Computed values

At the r2SCAN level, orthorhombic Zn₂Rh (Fddd, #70) shows an atomic volume of 13.6 Å3/atom.
According to r2SCAN, triclinic HAsO₃ (P1, #1) has an atomic volume of 12.0 Å3/atom.
At the r2SCAN level, monoclinic Be₃Li₂KP₃ (C2/m, #12) shows an atomic volume of 17.5 Å3/atom.
At the r2SCAN level, orthorhombic AuFeSe₂ (Pna2₁, #33) shows an atomic volume of 23.7 Å3/atom.
At the PBE level, monoclinic Os₅LaB₄ (P2/m, #10) shows an atomic volume of 12.8 Å3/atom.
At the r2SCAN+rVV10 level, trigonal ZnAgYAs₂ (P3m1, #156) shows an atomic volume of 20.8 Å3/atom.
According to r2SCAN, tetragonal RhYGe₃ (I4mm, #107) has an atomic volume of 18.9 Å3/atom.
At the r2SCAN level, orthorhombic GaNi₃Ho₃ (Cmcm, #63) shows an atomic volume of 18.4 Å3/atom.